DFT results

With r²SCAN, we obtain for intermetallic La6AgAu3 (space group Amm2, orthorhombic) an average bond length from Ag to its 8 closest atoms of 3.278 angstrom.
With r²SCAN, we obtain for La6Ag3Au (space group Amm2) an average bond length from Ag to its 8 closest atoms of 3.290 angstrom.